DFT results

rev-vdW-DF2//r2SCAN+rVV10 run on Al₂O₃(0001) (α phase, bare surface), reaction Al(dmae)* + Hdmae(g) → Al(dmae)2* + H* (on O) (dmae = 2-dimethylaminoethoxide) at a top Al atom (originally bonded to 3 O), surface unit cell of 1.37 nm² (remark: not checked against measurements; crowded by its periodic images) finished: reaction energy of the ligand's uptake = -3.16 eV